Crystal	System	Method	Remark	Saddle-point energy relative to the isolated reactants [eV]	ETS − EIS, with the adsorbed state as initial state (IS) [eV]	ΔETS = ETS(with inhibitor) − ETS(without inhibitor), best site on each surface [eV]	Reaction energy to the adsorbed products, relative to the separated reactants [eV]	ΔE_rxn (separated reactants → separated products) [eV]
amorphous SiO2 with 4.1 OH per nm²	reaction O-H* + RuCpEt(CO)2 → O-RuEt(CO)2* + CpH (RuCpEt(CO)2 = dicarbonyl(cyclopentadienyl)(ethyl)ruthenium) at a full inhibitor layer of (dimethylamino)trimethylsilane (bound by SiMe3(NMe2) + H* → SiC3H9* + C2H7N; 2.8 per nm²), less one molecule per cell,, 1.45 nm² cell	rev-vdW-DF2//r2SCAN+rVV10	not checked against measurements; one patch of a glass that a learned potential made; the slab has a lower form	1.22	1.89	0.78	0.82	1.51